r2SCAN+rVV10 on rev-vdW-DF2 geometries run on pristine (110) surface of rutile SnO2, ordered monolayer of the phosphonic acid C12H11O3P (R-PO(OH)2 → RPO3H* + H*, R = biphenyl-4-yl, H* on a surface anion), 2.33 molecules per nm², 1 per cell (remark: not checked against measurements; sensitive to the slab's thickness; protons moved, so the layer isn't quite the equation's product) finished: energy of reaction per attached molecule starting from the unfunctionalised substrate and the gas (negative if downhill) = -4.78 eV
rev-vdW-DF2 run on bare Ti(0001) substrate, ordered monolayer of the carboxylic acid C7H6O2 (R-COOH → RCOO* + ½ H2, R = phenyl), 3.37 molecules per nm², 1 per cell (remark: not checked against measurements; r2SCAN+rVV10's magnetism here may be an artefact; a carboxylate has bent over, and binds through its carbon too; without spin, though the layer may be magnetic) finished: energy of reaction per attached molecule starting from the unfunctionalised substrate and the gas (negative if downhill) = -5.21 eV, area-normalised energy of reaction between the uncoated substrate and the vapour (negative when exothermic) = -17.5 eV/nm²
optB88-vdW on rev-vdW-DF2 geometries run on bare Ta(110), ordered monolayer of the phosphonic acid C6H6F9O3P (R-PO(OH)2 → RPO3H* + ½ H2, R = 1H,1H,2H,2H-perfluorohexyl), 2.61 molecules per nm², 1 per cell (remark: not checked against measurements) finished: energy of reaction per attached molecule starting from the unfunctionalised substrate and the gas (negative if downhill) = -3.78 eV
optB88-vdW on rev-vdW-DF2 geometries run on bare Pt(111) substrate, ordered monolayer of the alkyne C6H10 (R-C≡CH → RCC* + ½ H2, R = butyl), 3.75 molecules per nm², 1 per cell (remark: not checked against measurements) finished: energy of reaction per attached molecule starting from the unfunctionalised substrate and the gas (negative if downhill) = -1.47 eV
optB88-vdW on rev-vdW-DF2 geometries run on bare (110)-oriented NiAl surface, ordered monolayer of the phosphonic acid C10H6F17O3P (R-PO(OH)2 → RPO3* + H2, R = 1H,1H,2H,2H-perfluorodecyl), 2.47 molecules per nm², 2 per cell (remark: not checked against measurements) finished: energy of reaction per attached molecule starting from the unfunctionalised substrate and the gas (negative if downhill) = -3.40 eV
r2SCAN+rVV10 on rev-vdW-DF2 geometries run on bare Ni(111) substrate, ordered monolayer of the phosphonic acid C2H7O3P (R-PO(OH)2 → RPO3H* + ½ H2, R = ethyl), 3.21 molecules per nm², 1 per cell (remark: not checked against measurements) finished: energy of reaction per attached molecule starting from the unfunctionalised substrate and the gas (negative if downhill) = -1.96 eV, WF of the uncoated surface = 5.01 eV
BEEF-vdW on rev-vdW-DF2 geometries run on pristine (110) surface of rutile GeO2, ordered monolayer of the carboxylic acid C7H6O2 (R-COOH → RCOO* + H*, R = phenyl, H* on a surface anion), 3.74 molecules per nm², 2 per cell (remark: not checked against measurements; sensitive to the slab's thickness) finished: energy of reaction per attached molecule starting from the unfunctionalised substrate and the gas (negative if downhill) = -1.63 eV
optB88-vdW on rev-vdW-DF2 geometries run on bare Ir(111) substrate, ordered monolayer of the carboxylic acid C12H24O2 (R-COOH → RCOO* + ½ H2, R = undecyl), 5.24 molecules per nm², 1 per cell (remark: not checked against measurements; a thicker slab probably binds a little more strongly) finished: energy of reaction per attached molecule starting from the unfunctionalised substrate and the gas (negative if downhill) = -2.01 eV
optB88-vdW on rev-vdW-DF2 geometries run on bare anatase TiO2(101), ordered monolayer of the carboxylic acid C12H22O2 (R-COOH → RCOO* + H*, R = undec-10-enyl, H* on a surface anion), 2.58 molecules per nm², 1 per cell (remark: not checked against measurements) finished: energy of reaction per attached molecule starting from the unfunctionalised substrate and the gas (negative if downhill) = -2.48 eV
r2SCAN+rVV10 on rev-vdW-DF2 geometries run on bare (10-10)-oriented AlN surface, ordered monolayer of the thiol C11H25NS (R-SH → RS* + H*, R = 11-aminoundecyl, H* on a surface anion), 3.24 molecules per nm², 1 per cell (remark: not checked against measurements) finished: energy of reaction per attached molecule starting from the unfunctionalised substrate and the gas (negative if downhill) = -4.07 eV
BEEF-vdW on rev-vdW-DF2 geometries run on bare wurtzite ZnO(10-10), ordered monolayer of the thiol C6H5F9S (R-SH → RS* + H*, R = 1H,1H,2H,2H-perfluorohexyl, H* on a surface anion), 1.99 molecules per nm², 1 per cell (remark: not checked against measurements) finished: energy of reaction per attached molecule starting from the unfunctionalised substrate and the gas (negative if downhill) = -2.27 eV
rev-vdW-DF2 run on bare (110)-oriented RuAl surface, ordered monolayer of the thiol C4H10S (R-SH → RS* + ½ H2, R = butyl), 3.19 molecules per nm², 2 per cell (remark: not checked against measurements; r2SCAN+rVV10's magnetism here may be an artefact) finished: energy of reaction per attached molecule starting from the unfunctionalised substrate and the gas (negative if downhill) = -2.44 eV, area-normalised energy of reaction between the uncoated substrate and the vapour (negative when exothermic) = -7.8 eV/nm², WF of the uncoated surface = 4.94 eV